Calculated properties

LuTiSeO6 (space group P312, #149), at 4 GPa; DFT-PBEsol (remark: doubtful: the average over energy may be far from the value at the Fermi level itself, and can even change the other way); N(E) within ~0.2 eV of EF 0.475 states/eV per atom